DFT results

With r2SCAN+rVV10, we obtain for Tl2PbHfS4 [C2/c] a root-mean-square displacement of Tl along one axis at 0 K of 0.045 angstrom, a root-mean-square displacement of Pb along one axis at 0 K of 0.040 angstrom, a root-mean-square displacement of Hf along one axis at 0 K of 0.035 angstrom and a root-mean-square displacement of S along one axis at 0 K of 0.054 angstrom.
Calculations on potassium lutetium diphosphate (KLuP2O7) [P21/c] with r2SCAN meta-GGA yield an rms displacement u_rms of K along [100] at T = 298 K of 0.167 angstrom, an rms displacement of K along the b axis at 298 K of 0.209 angstrom, a √⟨u_c²⟩ of K at 298 K of 0.157 angstrom, an rms displacement u_rms of Lu along [100] at T = 298 K of 0.087 angstrom, an rms displacement of Lu along the b axis at 298 K of 0.075 angstrom and a √⟨u_c²⟩ of Lu at 298 K of 0.088 angstrom.
Calculations on HgBeS2 [I-42d] (at 300 K) with r2SCAN meta-GGA yield a median mean free path Λ of thermal energy carriers of 23 nm, a median phonon group velocity (heat-carrying modes) of 2.0 km/s and a τ_median of heat-conducting phonons of 14 ps.
With HSE06 with spin–orbit coupling, we obtain for conduction electrons in yttrium disilicate (Y2Si2O7) [P21/m] a maximum power factor per unit relaxation time (PF/τ) at room temperature of 3.2 ×10¹⁰ W/(m K² s), a maximum power factor per unit relaxation time (PF/τ) at 600 K of 8.6 ×10¹⁰ W/(m K² s) and a maximum power factor per unit relaxation time (PF/τ) at 900 K of 15 ×10¹⁰ W/(m K² s).
Calculations on RbMo3Se3 [P63/m] with HSE06 with spin–orbit coupling yield an undoped electrical conductivity over relaxation time along the a axis at room temperature of 0.020 ×10¹⁸ per Ω m s, an undoped electrical conductivity over relaxation time along the a axis at 600 K of 0.022 ×10¹⁸ per Ω m s, an undoped electrical conductivity over relaxation time along the a axis at 900 K of 0.028 ×10¹⁸ per Ω m s, a ratio of c-axis electrical conductivity to relaxation time at room temperature without doping of 180 ×10¹⁸ per Ω m s, a ratio of c-axis electrical conductivity to relaxation time at 600 K without doping of 220 ×10¹⁸ per Ω m s and a ratio of c-axis electrical conductivity to relaxation time at 900 K without doping of 220 ×10¹⁸ per Ω m s.
With r2SCAN meta-GGA, we obtain for Na4Ga3Ge3O12Br sodalite an average on-site harmonic force constant for sodium of 55 N/m, an average on-site harmonic force constant for gallium of 393 N/m, an average on-site harmonic force constant for germanium of 611 N/m, an average on-site harmonic force constant for oxygen of 279 N/m and an average on-site harmonic force constant for bromine of 39 N/m.
Calculations on Ca2ScNbO6 [P21/c] with r2SCAN meta-GGA yield a formation energy relative to the convex hull of 0.0 meV atom⁻¹, a cohesive energy (E_coh) of 6.59 eV atom⁻¹ and a theoretical density of 4.28 g cm⁻³.
With r2SCAN+rVV10, we obtain for Ba7Br2Cl12 [P-6] a root-mean-square displacement of Ba along one axis at 0 K of 0.043 angstrom, a root-mean-square displacement of Br along one axis at 0 K of 0.064 angstrom and a root-mean-square displacement of Cl along one axis at 0 K of 0.060 angstrom.